Calculated properties

Task: estimate the ωB97M-V//ωB97X-D3(BJ) result for gaseous Ta(CF3)F4 (name: tetrafluoro(trifluoromethyl)tantalum).
Answer: Ta 5d character of the added electron's orbital in the geometry-optimised anion 66 %, F 2p character of the added electron's orbital in the geometry-optimised anion 14 %, Ta 6s character of the added electron's orbital in the geometry-optimised anion 12 %, proportion of the additional electron's orbital in the relaxed negative ion not described by the free atoms' occupied shells 6 % and r<sub>rms</sub> of the extra electron's orbital in the relaxed anion 1.5 angstrom